1. Al atom inserted into amorphous MgSiO₃, Fermi level in the centre of the gap: r²SCAN+rVV10 on r²SCAN geometries (remark: not checked against measurements; a learned potential made the glass) most stable charge state 3 e